Calculated properties

When the point defect Cr_{Mg} in rutile MgF2 is calculated with HSE06 hybrid DFT (remark: this charge state isn't settled), the shortest Cr–F separation, defect charge +2 is 1.80 Å, the distance of the Cr atom from the lattice site, charge +2 is 0.00 Å, the shortest Cr–F separation, defect charge -1 is 2.11 Å and the distance of the Cr atom from the lattice site, charge -1 is 0.00 Å.